Calculated properties

Within r2SCAN-D4/SMD//B3LYP-D4 with no outer waters, the aqueous speciation reaction [Hf(OH)4(H2O)2] + C7H6O2 = [Hf(C7H5O2)(OH)3(H2O)2] + H2O (ligand, in any protonation state: benzoate) (remark: not checked against measurements, and ωB97M-V/SMD's mean absolute error on binding constants is 9.3 log units) is found to have a log10 of the equilibrium constant at 25 °C of 4.4.

the ligand exchange [Sn(C2H4NO2)(OH)3(H2O)] + C2H5NO2 → [Sn(C2H4NO2)2(OH)2] + 2 H2O in water (ligand, in any protonation state: glycinate) was studied in DLPNO-CCSD(T)/CBS//B3LYP-D4 plus ωB97M-V/SMD solvation with no outer waters (remark: not checked against measurements, and ωB97M-V/SMD's mean absolute error on binding constants is 9.3 log units), where its log10 of the equilibrium constant at 25 °C equals 7.4.

Within PBE0-D3(BJ)/SMD//B3LYP-D4 with 12 explicit outer waters, the conversion of [Hf(H3SiO4)(OH)5]²⁻ and H4SiO4 to [Hf(H3SiO4)2(OH)4]²⁻ and H2O in the aqueous phase (ligand, in any protonation state: silicate) (remark: not checked against measurements, and ωB97M-V/SMD's mean absolute error on binding constants is 2.5 log units) is found to have a log10 of the equilibrium constant at 25 °C of 4.8.

Within LC-ωPBE-D3(BJ)/SMD//B3LYP-D4 with no outer waters, the ligand exchange [TeO(OH)2(H2O)] + C4H6O6 → [Te(C4H4O6)(OH)2] + 2 H2O in water (ligand, in any protonation state: L-tartrate) (remark: not checked against measurements, and ωB97M-V/SMD's mean absolute error on binding constants is 9.3 log units) is found to have a log10 of the equilibrium constant at 25 °C of 7.2.